Computed values

Task: estimate the r2SCAN meta-GGA result for a 2D form of tin dioxide (SnO₂).
Answer: electron affinity 5.61 eV

Task: estimate the GGA-PBEsol result for a 2D form of ZrTiSn₂S₈ (under an in-plane biaxial strain of +1.5%).
Answer: electron affinity 5.84 eV

Task: estimate the GGA-PBE result for a sheet of InSe.
Answer: electron affinity 4.55 eV

Task: estimate the HSE06@PBE result for a 2D form of AsP.
Answer: electron affinity 3.64 eV

Task: estimate the r2SCAN meta-GGA result for a 2D form of CaH₂O₂.
Answer: electron affinity 0.75 eV

Task: estimate the r²SCAN+D3(BJ) result for a 2D form of Bi₂InSbSe₆ (remark: doubtful).
Answer: electron affinity 4.65 eV

Q: What does PBEsol+D3(BJ) give for a 2D form of indium monosulfide (InS)?
A: The electron affinity is 4.37 eV.

Q: What does DFT-LDA give for a sheet of SnSSe (+2.25% uniaxial strain in its plane, at right angles to a shortest lattice vector)?
A: The electron affinity is 5.74 eV.

Task: estimate the HSE06 hybrid DFT result for a sheet of MgGeI4 (on the lattice of CdGeI4).
Answer: electron affinity 3.15 eV

Q: What does AM05 give for a sheet of Bi2SeTe2 (remark: doubtful)?
A: The electron affinity is 4.91 eV.

Q: What does GGA-PBE give for a sheet of BN (+0.8% biaxial strain in its plane)?
A: The electron affinity is 1.23 eV.

Q: What does GGA-PBE give for a 2D form of VSeTe (under an in-plane biaxial strain of +1%)?
A: The electron affinity is 5.04 eV.